Simulation summary

Compound, Symmetry, Case, Method, Remark, net moment change per monovacancy (ΔM_vac) [μ_B]
Lu3Ag2Zn2, No. 139, neutral zinc vacancy, DFT (r2SCAN), -, 0.00
Nd28C2O41, P-3, neutral Nd vacancy, DFT (r2SCAN), 4f moments left out, 1
Zr3Al3C5, No. 194, neutral aluminum vacancy, DFT (r2SCAN), -, 0.00
NiCr3Ru4(BO3)8, P1, neutral O vacancy, DFT (r2SCAN), -, -1.16
ordered CdTe0.8S0.2, No. 160, neutral cadmium vacancy, r²SCAN+rVV10, -, 0.00
MgFeIr2, No. 225, neutral iridium vacancy, DFT (r2SCAN), -, -0.42
Li2FeAlO4, No. 20, neutral oxygen vacancy, r²SCAN+U, -, 2
CaSn3Te4, I4132, neutral Ca vacancy, DFT (r2SCAN), -, 0.00
W2NiPt3, No. 25, neutral nickel vacancy, DFT (r2SCAN), -, 0.00
K12BaY13BiS25, P1, neutral S vacancy, DFT (r2SCAN), -, 0.00
K4AgBiTe, No. 160, neutral silver vacancy, r²SCAN+rVV10, -, 0.87
Ba13Nb14O42, No. 2, neutral oxygen vacancy, DFT (r2SCAN), -, 0.00